Simulation summary

Formula; Symmetry; Method; Net magnetic moment [μB per atom]
monoclinic Pb3(PO4)2; C2/c; r²SCAN; 0.00